Simulation summary

According to HSE06, LaScIn [P4/nmm] (remark: doubtful: it includes the strain energy of another functional's geometry) has a formation energy of -0.44 eV per atom.
According to vdW-DF-cx, orthorhombic MgGeN₂ has a formation energy of -0.83 eV per atom.
At the PBEsol level, ordered In₀.₂₅Ga₀.₇₅P₀.₂₅Sb₀.₇₅ [P3m1] (+2% [0001] uniaxial strain, lateral dimensions fixed) (remark: without LO-TO splitting) shows a highest Γ-point phonon frequency of 319 cm⁻¹.
According to HSE12, SnCd₇ [Fm-3m] (in the unit cell of Ag₇Sn) has a calculated bandgap of 0.00 eV.
At the DD-r2SCANH level, ordered Ga₀.₂Al₀.₈As₀.₈Sb₀.₂ [Imm2] shows a calculated bandgap of 1.94 eV.
At the PET-MAD-S 1.6 (machine-learned potential) level, PtNb₂ [I4/mcm] (under an applied pressure of 12 GPa) (remark: without LO-TO splitting) shows a highest Γ-point phonon frequency of 290 cm⁻¹.
At the PBEsol level, Ga₂CaSe₄ [Cccm] shows a ⟨ε_∞⟩ of 7.529 and an isotropically averaged refractive index n(λ → ∞) of 2.744.
At the HSE06 level, InZr₃ [Pm-3n] shows a DOS near E_F (about ±0.2 eV) of 0.918 states/eV per atom.
At the MACE-MPA-0 (machine-learned potential) level, NiLaN [P4₂/mmc] (remark: without LO-TO splitting) shows a highest Γ-point phonon frequency of 644 cm⁻¹.
According to r2SCAN, Ag₂LaSrSb₂ [P-3m1] (remark: doubtful) has an ω_p ∥ c of 1.350 eV and a c-axis resistivity scaling figure of merit (ρ_0λ) of 95.60 10⁻¹⁶ Ω m².
At the HSE06 level, Pd₂NbTi₃ [P4/mmm] shows a mean atomic volume of 16.1 Å3/atom.
According to PBEsol, Sb₂Al₃P₅ [I-4m2] (under an applied pressure of 3 GPa) (remark: without LO-TO splitting) has a highest Γ-point phonon frequency of 469 cm⁻¹.
According to r2SCAN, ordered In₀.₈Al₀.₂As [I-4m2] has a mean atomic volume of 27.3 Å3/atom.
At the HSE06 level, CdAgLaP₂ [P3m1] (in the unit cell of LaAgCdAs₂) shows a calculated bandgap of 1.32 eV.
At the HSE06+D3(BJ) level, PtSnZrS₆ [P3m1] shows a compression modulus of 51 GPa.
According to LDA, SnCdLi₂Se₂Te₂ [C2] has a calculated min. direct gap of 0.924 eV.
According to r2SCAN+D3(BJ), SrHOBr [P6₃mc] has a lowest zone-centre optic mode frequency (negative when imaginary) of 40.00 cm⁻¹, a ⟨ε_∞⟩ of 2.884, an isotropically averaged refractive index n(λ → ∞) of 1.698 and a birefringence n_∥ − n_⊥ relative to the optic axis of -0.005.
At the rev-vdW-DF2 level, ordered AgIn₀.₅Al₀.₅SSe [P1] shows a calculated min. direct gap of 0.689 eV.
According to r2SCAN, YLiC [F-43m] has a mean atomic volume of 15.2 Å3/atom.
According to PBEsol, Al₂S₃ [Cc] has a largest normal-mode wavenumber at the simulation cell's Brillouin-zone center of 497.3 cm⁻¹.
According to BEEF-vdW, CuRh₃Mg₄ [R-3m] has a mean atomic volume of 15.5 Å3/atom.
At the GW (G₀W₀@HSE06) level, Sc2InGa2N5 [C2/m] shows a calculated bandgap of 3.32 eV.
At the optB86b-vdW level, Ba4H4At3I [I4mm] shows a hole effective mass (harmonic mean over directions) of 0.597 m_e.
At the HSE06 level, NbZrP [I4/mmm] shows a C44 of 90.50 GPa and a ν (Hill average) of 0.333.